Calculated properties

r2SCAN, for the best-conducting or the mean polarisation gives Mn3Ni2Be20Al5 [C2] (wavelength: 633, thickness: 10) (remark: above a zero of ε1 at 0.32 eV that is too damped to count) an energy of the lowest-lying plasmon mode for the most conducting or the mean polarization of 19.93 eV.